First-principles data

A neutral missing nitrogen atom (VN) (site 6 of 8) in ordered Si2.5Ge0.5N4 [#6] (28-atom cell, from the pure elements) was studied in MACE-MPA-0 (machine-learned potential), where its E_f equals 4.68 eV.